formula & symmetry & case & theory & remark & result \\
\hline
Al$_{2}$InSb$_{3}$ & #36 & - & DD-r²SCANH with spin-orbit coupling & - & calculated band gap 1.2 eV \\
Al$_{2}$NaKSi$_{2}$Te$_{2}$Se$_{6}$ & #1 & - & the study of doping limits (r²SCAN+rVV10, against HSE06's band edges) & - & p-type Fermi level limit above E$_{v}$ 1.26 eV; E$_{CBM}$ − E$_{pin}$ for n-type doping 0.85 eV; lower of the two doping limits, each measured into the gap from its band edge 0.85 eV \\
Zn$_{4}$Ba$_{4}$Ge$_{19}$ & #217 & P dopant on a Ge site (PGe) & derived from HSE06, and from a hydrogen-like model (on r²SCAN's band mass), and from the study of a defect (r²SCAN, against HSE06's band edges) & - & formation energy of ionized P with the Fermi level at the conduction band minimum 0.03 eV \\
Ti$_{5}$ScN$_{4}$ & #2 & (2$\bar{2}$1) surface & DFT (r2SCAN) & - & specific surface energy 1.9 J/m^2 \\
Ta$_{3}$Y$_{2}$Ge$_{4}$ & #92 & - & DFT (r2SCAN) & - & B$_{0}$ 146 GPa \\
Hf$_{11}$AuZn$_{12}$O$_{36}$ & #1 & - & hybrid DFT (HSE06) & - & ΔE$_{f}$ -2.5 eV/atom \\
Mg$_{3}$B$_{2}$N$_{4}$ & #199 & Li dopant on a Mg site (LiMg) & the study of a defect (r²SCAN, against HSE06's band edges, with one trapped carrier's self-interaction removed) & - & formation energy of the dopant with the Fermi level at midgap 1.94 eV \\
PdPtBi2 & P-3m1 & (11-20) surface, sites: 2 & the study of adsorption in the RPA (on RPBE's orbitals and structures) & - & E$_{top}$ − E$_{other}$ for CO (RPA, most favorable other site) -0.17 eV \\
Pt$_{2}$Fe$_{17}$ & #69 & - & DFT (r2SCAN) & - & V/N 12 Å³/atom \\
K2H2C(CO3) & Cmcm & - & r²SCAN+rVV10 & - & ΔE$_{f}$ -1.3 eV/atom \\
Hf$_{2}$Al$_{2}$O$_{7}$ & #227 & (331) surface & DFT (PBEsol) & perhaps lowered by a distortion & specific surface energy 1.0 J/m^2 \\
Sn$_{2}$PbRh$_{3}$ & #191 & no spin & DFT (r2SCAN) & - & V/N 20 Å³/atom \\
IrRu$_{2}$TaTiGeSi & #9 & - & DFT (r2SCAN) & - & G 104 GPa; Young's modulus of elasticity 271 GPa \\
Sn$_{2}$HfPtPb$_{2}$O$_{12}$ & #13 & (010) surface & DFT (r2SCAN) & - & specific surface energy 1.2 J/m^2 \\
Mg$_{3}$Si$_{4}$O$_{10}$F$_{2}$ & #9 & - & r²SCAN+rVV10 & - & magnetic moment per atom 0.0 Bohr magnetons per atom \\
HfSiS & #129 & - & DFT (r2SCAN) & - & area-averaged γ of the equilibrium crystal shape (ECS) 0.76 J/m^2; percentage area of the main crystallographic form in the equilibrium habit 63 %; flatness of the equilibrium crystal habit 3.67; elongation of the equilibrium crystal shape 1; sphericity of the equilibrium crystal shape 0.71; 5 nm particle formation energy -1.129 eV/atom \\
Nd2WO6 & I41/acd & (116) surface & DFT (r2SCAN) & - & specific surface energy 0.7 J/m^2 \\
Rh$_{5}$Y & #191 & - & DFT (r2SCAN) & - & magnetic moment per atom 0.0 Bohr magnetons per atom \\
W2N & P63/mmc & (0001) surface & DFT (r2SCAN) & - & specific surface energy 2.5 J/m^2 \\
In$_{4}$Sr$_{2}$BaSe$_{5}$ & #164 & - & r²SCAN+rVV10 & - & crystal density 5.36 g/cc; crystal binding energy relative to isolated atoms 3.88 eV/atom \\
Hf$_{16}$CsSi$_{16}$Sb$_{9}$Te$_{7}$ & #8 & - & r²SCAN+rVV10 & - & G 30 GPa; Young's modulus of elasticity 73 GPa \\
NiTa$_{2}$O$_{6}$ (nickel tantalate) & #150 & - & r²SCANh & - & ΔE$_{f}$ -2.8 eV/atom \\
Au$_{2}$Ta$_{3}$N$_{2}$ & #194 & (0001) surface, sites: 1 & RPA, on RPBE's structures & - & H adsorption energy (RPA) -0.15 eV \\
Al$_{8}$Ga$_{7}$SbAs$_{16}$ & #160 & (01$\bar{1}$8) surface & DFT (r2SCAN) & - & specific surface energy 0.7 J/m^2 \\